Computed values

Within HSE, a neutral O vacancy in MgLaNO (Pmc21) (32-atom cell) is found to have a calculated largest E_g near the Fermi energy of 1.225 eV and a calculated energy separation between the highest filled and lowest empty states of 1.225 eV.
Within rMS-RPBEl, Pt at the Pd position (4-fold site) in Pd2BaP2 (Cmme, #67) (1 in 12) (remark: doubtful: the cells may differ in a second way, such as a distortion that only some of them made, so their differences needn't come from the stated change) is found to have an energy of substitution of -0.15 eV.
BaMgSi (Pnma) was studied in r²SCAN, where its G_H equals 23.29 GPa, its polycrystalline Young's modulus (Hill) equals 57.41 GPa, its Hill-averaged Poisson ratio equals 0.233, its polycrystalline longitudinal sound velocity equals 4.205 km s⁻¹, its speed of sound (shear waves, polycrystal) equals 2.482 km s⁻¹ and its Debye temperature (elastic) equals 270.3 K.
Within mTASK, a neutral vacancy on the In sublattice in Al3GaIn2Sb6 (Pmm2, #25) (48-atom cell) (remark: doubtful) is found to have a net spin magnetic moment per cell of 0.313 μ_B and a largest local magnetic moment (spin contribution) of 0.057 μ_B.
A neutral Si vacancy in SrIr2Si2 (I4/mmm) (45-atom cell) was studied in r²SCAN, where its DOS within ~0.4 eV of E_F equals 0.308 states/eV per atom.
Within r²SCAN+rVV10, F at the O position in CuRbCs4O2Se (P4/mmm, #123) (1 in 8) is found to have a largest local magnetic moment (spin contribution) of 0.014 μ_B.
a PtSnGe(110) slab (F-43m, #216) (6.6 Å film) was studied in WC, where its workfunction equals 4.53 eV.
A neutral Cu vacancy in Cu2MnSiSe4 (I-42m) (32-atom cell) was studied in vdW-DF2, where its net spin magnetic moment per cell equals 19 μ_B and its largest local magnetic moment (spin contribution) equals 4.106 μ_B.
Ta at the Zr position in GaPtZr4 (I422, #97) (1 in 16) was studied in BEEF-vdW, where its energy of substitution equals 0.68 eV.
LaTl5Te4 (C2/m) was studied in HSE, where its volume per atom equals 38.8 Å³ per atom.
Within HISS, HfEuS3 (Pnma, #62) is found to have a largest local magnetic moment (spin contribution) of 6.896 μ_B.
Within MS-B86bl, IrMo2VZr2 (Cmcm, #63) (remark: doubtful: it includes the strain energy of another functional's geometry) is found to have an energy relative to the composition-weighted average of Zr2V3Ir and Zr2Mo3Ir in their P63/mmc forms of -21.11 meV atom⁻¹.